Simulation summary

## Ag2GaTe3 (Imm2), (100) surface, sites: 1
RPA, on RPBE's structures results
ΔE_ads of COOH at the RPA level: 0.00 eV
ΔE_ads of HCOO at the RPA level: -0.27 eV
RPA adsorption energy of COOH relative to that of HCOO: 0.27 eV